Computed values

According to TPSS, rocksalt ScN (space group Fm-3m) has a mean density of states in a window of roughly ±0.2 eV centred on E_F of 0.022 states/eV per atom. At the PBEsol level, Sc2InSe (space group P6_3/mmc) shows a mean density of states in a window of roughly ±0.2 eV centred on E_F of 0.581 states/eV per atom, a polycrystalline shear modulus in the Voigt-Reuss-Hill approximation of 42.14 GPa, a Hill-averaged Young's modulus of 106.7 GPa, an elastic stiffness constant C11 of 114.8 GPa, an elastic stiffness constant C12 of 46.02 GPa and an elastic stiffness constant C13 of 59.17 GPa. According to WC, Ti3Pb (space group Pm-3m) has a mean density of states in a window of roughly ±0.2 eV centred on E_F of 1.539 states/eV per atom and a Fermi-surface average of v_F of 1.956 10⁵ m/s. At the SOGGA level, Mn6Si3Ge (space group R3m) (under 12 GPa) shows a mean density of states in a window of roughly ±0.2 eV centred on E_F of 0.929 states/eV per atom, a spin polarization near E_F of 58.50 % and a largest local magnetic moment (spin contribution) of 0.978 μB.